| Formula | Case | Method | Remark | ²H C_Q [MHz] | EFG asymmetry parameter η |
|---|---|---|---|---|---|
| amorphous In-Ga-Zn oxide (In:Ga:Zn = 10:1:1) | H atom (of a hydroxyl; nearest O at 1.037 and 1.43 Å; its O has In at 2.10 Å (which has 6 O), In at 2.20 Å (6 O), In at 2.27 Å (6 O)) at interstitial H (charge +1; as a hydroxyl; nearest metals In at 2.5 Å, In at 2.6 Å, In at 2.8 Å, In at 2.9 Å and In at 2.9 Å) | r2SCAN | such values missed their lab check, which had only other elements; a learned potential made the glass; the structure isn't a minimum in HSE06; includes a lasting rearrangement of the glass | 0.121 | 0.15 |